Calculated properties

Calculations on intermetallic TiNiPd<sub>2</sub> [P4/mmm, no. 123] with hybrid DFT (HSE06) yield a computed VBM–CBM gap of 0.00 eV. With hybrid DFT (HSE06), we obtain for Ga<sub>2</sub>AlNP<sub>2</sub> [I-4m2, no. 119] (uniaxial ε_[001] = +3%, ε<sub>⊥</sub> = 0) a computed VBM–CBM gap of 1.30 eV. With SCAN+rVV10, we obtain for t-HfO<sub>2</sub> (biaxial ε<sub>∥</sub> = +2.4%, (100) plane) a computed VBM–CBM gap of 5.18 eV. Experiment gives unstrained HfO2 (phase not stated) a band gap of 5.65 eV (300 K). Calculations on alpha-Bi<sub>2</sub>O<sub>3</sub> [P2<sub>1</sub>/c, no. 14] (biaxial ε<sub>∥</sub> = +0.8%, (001) plane) with evGW0@PBEsol yield a computed VBM–CBM gap of 3.23 eV. Experiment gives unstrained Bi2O3 (P21/c) a band gap of 2.8 eV (approximate). Calculations on Sr<sub>3</sub>Ca<sub>3</sub>CoCu<sub>2</sub>Al<sub>3</sub> [Cm, no. 8] (at 1 GPa) with hybrid DFT (HSE06) yield a computed VBM–CBM gap of 0.00 eV. Calculations on AgIn<sub>4</sub>AlSe<sub>8</sub> (silver indium aluminum selenide) [P-42m, no. 111] with r2SCAN+SOC yield a computed VBM–CBM gap of 0.81 eV. With hybrid DFT (HSE06), we obtain for intermetallic Zr<sub>2</sub>PdCu<sub>3</sub>Al<sub>2</sub> [P3m1, no. 156] a computed VBM–CBM gap of 0.00 eV. Calculations on Sc<sub>2</sub>AlN<sub>3</sub> (scandium aluminum nitride) [P-3m1, no. 164] (biaxial ε<sub>∥</sub> = +2.4%, (0001) plane) with sX-LDA yield a computed VBM–CBM gap of 1.19 eV.